Computed values

compound; symmetry; system; functional; result
EuPO4; I4_1/amd, tetragonal; U: 5, valence: 3; r2SCAN+U, with Eu³⁺ and U = 5 eV; "uppermost filled 4f level position calculated with r2SCAN + Hubbard U -3.7 eV; r2SCAN+U energy of the lowest unoccupied 4f state 2.1 eV"
Ba2EuSbO6; I4/m, tetragonal; U: 5, valence: 3; r2SCAN+U, with Eu³⁺ and U = 5 eV; "uppermost filled 4f level position calculated with r2SCAN + Hubbard U -3.0 eV; r2SCAN+U energy of the lowest unoccupied 4f state 2.7 eV"
EuBO3; P2_12_12_1, orthorhombic; U: 5, valence: 3; r2SCAN+U, with Eu³⁺ and U = 5 eV; "uppermost filled 4f level position calculated with r2SCAN + Hubbard U -3.7 eV; r2SCAN+U energy of the lowest unoccupied 4f state 2.0 eV"
xenotime-type EuAsO4; -; U: 5, valence: 3; r2SCAN+U, with Eu³⁺ and U = 5 eV; "uppermost filled 4f level position calculated with r2SCAN + Hubbard U -3.4 eV; r2SCAN+U energy of the lowest unoccupied 4f state 2.4 eV"
Sm3BiN; Pm-3m; U: 5, valence: 3; r2SCAN+U, with Sm³⁺ and U = 5 eV; "uppermost filled 4f level position calculated with r2SCAN + Hubbard U -5.0 eV; r2SCAN+U energy of the lowest unoccupied 4f state 0.2 eV"
perovskite EuScO3; -; U: 5, valence: 3; r2SCAN+U, with Eu³⁺ and U = 5 eV; "uppermost filled 4f level position calculated with r2SCAN + Hubbard U -3.8 eV; r2SCAN+U energy of the lowest unoccupied 4f state 2.0 eV"
YbLu2Te4; C2/m, monoclinic; U: 5, valence: 2; r2SCAN+U, with Yb²⁺ and U = 5 eV; uppermost filled 4f level position calculated with r2SCAN + Hubbard U -0.5 eV
Ba2EuBiO6; Fm-3m; U: 5, valence: 3; r2SCAN+U, with Eu³⁺ and U = 5 eV; "uppermost filled 4f level position calculated with r2SCAN + Hubbard U -2.9 eV; r2SCAN+U energy of the lowest unoccupied 4f state 2.8 eV"